Computed values

According to rVV10, Sb3Se4 (R-3m) has a density of states within about 0.4 eV of the Fermi energy of 0.405 states/eV per atom.

At the vdW-DF3-opt2 level, a (001)-oriented surface of tetragonal IrCa4 (I41/amd) (slab thickness = 8.1 Å) shows a density of states within about 0.4 eV of the Fermi energy of 0.682 states/eV per atom.

According to DFT-r2SCAN, monoclinic Pd5V2 (C2/c) has a density of states within about 0.4 eV of the Fermi energy of 0.898 states/eV per atom, a near-E_F spin polarization of 34.17 % and a largest single-site spin moment (m_max) of 1.693 μB.

At the DFT-PBEsol level, silicon replacing nickel (site 1 of 2) in rhombohedral Ni4SrO8 (R-3m) (1/8 substitution) shows a density of states within about 0.4 eV of the Fermi energy of 0.526 states/eV per atom, a near-E_F spin polarization of 51.65 %, a net spin magnetization integrated over the cell of 3.91 μB and a largest single-site spin moment (m_max) of 0.972 μB.

According to DFT-PBEsol, arsenic replacing aluminum (3-fold site) in orthorhombic nickel trialuminide (NiAl3) (Pnma) (1/24 substitution) has a density of states within about 0.4 eV of the Fermi energy of 0.292 states/eV per atom.

At the DFT-PBEsol level, triclinic Nb5C2 (P-1) shows a density of states within about 0.4 eV of the Fermi energy of 0.638 states/eV per atom.

According to HSEsol, a neutral yttrium-site vacancy in tetragonal AlGaAu2Y (P4/nmm) (supercell of 30 atoms) has a density of states within about 0.4 eV of the Fermi energy of 0.363 states/eV per atom.

According to TM, monoclinic ordered MgMo0.5W0.5Se4 (P2) has a density of states within about 0.4 eV of the Fermi energy of 0.347 states/eV per atom.

At the DFT (LDA) level, a neutral F interstitial in Cs2TcF6 (P-3m1) (27-atom cell) shows a density of states within about 0.4 eV of the Fermi energy of 0.797 states/eV per atom.

In experiments on SrFeO3 (Pm-3m), the ordered moment is 2.7 μB (cubic perovskite, for Fe, 77 K, stoichiometric, helical order). According to r²SCAN-L, cubic perovskite strontium ferrate(IV) has a density of states within about 0.4 eV of the Fermi energy of 0.243 states/eV per atom, a near-E_F spin polarization of -30.20 % and a largest single-site spin moment (m_max) of 2.894 μB.

At the WC level, bismuth replacing vanadium in paramontroseite vanadium dioxide (1/8 substitution) shows a density of states within about 0.4 eV of the Fermi energy of 0.441 states/eV per atom, a near-E_F spin polarization of 86.33 %, a net spin magnetization integrated over the cell of 5.995 μB and a largest single-site spin moment (m_max) of 1.108 μB.

According to DFT-r2SCAN, tetragonal Ni15Fe4Mn (P4/mmm) has a density of states within about 0.4 eV of the Fermi energy of 0.570 states/eV per atom, a near-E_F spin polarization of -47.86 % and a largest single-site spin moment (m_max) of 3.651 μB.